DFT results

COOH adsorbate on Al/Cu-terminated θ-phase CuAl2(101)
functional: rev-vdW-DF2
shortest O-Al distance (adsorbate O, surface Al): 1.83 Å
shortest C-Cu distance (adsorbate C, surface Cu): 1.95 Å
maximum O–C bond distance in the adsorbate: 1.33 Å
length of the O–H bond in the adsorbed state: 0.98 Å